* a-InGaZnO4 obtained at a quenching rate of 3 K ps⁻¹, O atom (of a hydroxyl; neighbours In at 2.11 Å (which has 6 O), In at 2.14 Å (6 O); H at 0.980 Å; 0.98 Å from the defect) at interstitial H (charge +1; as a hydroxyl; nearest metals In at 2.6 Å, Zn at 2.6 Å, In at 2.6 Å, Ga at 2.7 Å and Zn at 2.9 Å): r2SCAN with a full core hole (remark: such values missed their lab check; a learned potential made the glass; includes a lasting rearrangement of the glass) O K-edge absorption onset shift relative to the same atom without the defect 1.68 eV, ΔE_centroid (O K-edge XAS, relative to the same atom without the defect) 0.95 eV
* amorphous 5:1:6 indium-gallium-zinc oxide, O atom (bonded to 1 In and 3 Zn; 3.47 Å from the defect) at an O vacancy holding two H (charge +2; as one H on metal and a hydroxyl; the missing O was bonded to 2 In and 1 Ga; nearest metals Ga at 1.7 Å, In at 2.1 Å, Zn at 3.2 Å, In at 3.3 Å and Zn at 3.4 Å): r2SCAN (remark: not checked against measurements; a learned potential made the glass; without the cell's charged background, about 0.2 eV higher per unit of positive charge; with the core hole its sign may differ) O 1s XPS binding energy shift (initial-state approximation) referenced to the mean of all O sites in the defect-free film -0.23 eV, ΔE_B(O 1s, initial state) with respect to the same site in the defect-free cell 0.08 eV
* wurtzite AlN [#186], pair made of a hydrogen interstitial defect and a vacancy on the aluminum sublattice, charge +1, spin 3/2, about Cs symmetry, nucleus: Al with 4 N at 1.87 to 1.90 Å, 1.9 Å from the atom with the most spin, mean of 2 alike: HSE06 (remark: a state with opposed spins is lower; the ground state is unsure; the isotropic part lacks core polarization) a_iso(²⁷Al) -8.59 MHz, ²⁷Al anisotropic hyperfine constant b (A∥ = a + 2b) 0.44 MHz
* amorphous In-Ga-Zn oxide (In:Ga:Zn = 4:2:3), O atom (bonded to 1 In and 2 Zn; 2.69 Å from the defect) at an O vacancy (charge +2; the missing O was bonded to 2 In and 2 Zn; nearest metals In at 2.2 Å, Zn at 2.3 Å, Zn at 2.4 Å, In at 2.5 Å and In at 3.4 Å): LAK on r2SCAN geometries (remark: such values missed their lab check; a learned potential made the glass) C_Q (e²qQ/h) of ¹⁷O 3.26 MHz